Calculated properties

When Na substituting for Pt in 1T-PtSe2 in P-3m1 (1 in 18) is calculated with SevenNet-0 (machine-learned potential) (remark: doubtful: it includes the strain energy of another functional's geometry), the substitution energy is 0.43 eV. We ran PET-OMAD-S (machine-learned potential) on NbMoWPt2Si6 in Cm, monoclinic and found that its shear modulus (Hill average) is 74.01 GPa, its Young's modulus (Hill average) is 197.0 GPa, its highest zone-centre vibration of the computed cell is 398.6 cm⁻¹, its energy of mixing from NbMo2Pt2Si6 and NbW2Pt2Si6 in the Cm structure is 2.571 meV/atom, its Poisson's ratio (Hill average) is 0.331 and its longitudinal speed of sound in a polycrystal is 5.453 km/s. We ran HSE on the (1 0 0) facet of TaNi5 in Cmmm, orthorhombic (3.6-Å-thick slab) and found that its calculated band gap is 0.00 eV. We ran HSE on FePd2O6 in P-31m, trigonal and found that its largest spin moment on one atom is 2.234 μB. When the (010) surface of Ba2SrSn2Sb4 in C2/m (5.3 Å film) is calculated with PET-OMat-S (machine-learned potential), the surface energy is 0.33 J/m². We ran HSE on a neutral carbon interstitial in PdNi3In6 in P3m1, trigonal (supercell of 30 atoms) and found that its density of states within about 0.4 eV of the Fermi level is 0.247 states/eV per atom. When a lanthanum dopant on an yttrium site in YPd7 in Fm-3m, cubic (substitution level 1/4) is calculated with GAM, the density of states within about 0.4 eV of the Fermi level is 1.136 states/eV per atom. When the (1 0 0) facet of CaNiPN in P4/nmm, tetragonal (5.4-Å-thick slab) is calculated with HSE, the density of states within about 0.2 eV of the Fermi level is 0.253 states/eV per atom. When the (1 0 0) facet of Pt2CuIn in I4/mmm, tetragonal (6.0-Å-thick slab) is calculated with r2SCAN+SOC, the work function is 4.76 eV. We ran BEEF-vdW on a tin dopant on a gold site in L10 AuCu in P4/mmm, tetragonal (substitution level 1/16) and found that its density of states within about 0.4 eV of the Fermi level is 0.282 states/eV per atom. We ran rev-vdW-DF2 on Sc4Cu2GaAl in R-3m and found that its density of states within about 0.4 eV of the Fermi level is 0.759 states/eV per atom. We ran OFR2 on W6SeS3 in Amm2, orthorhombic and found that its calculated band gap is 0.00 eV.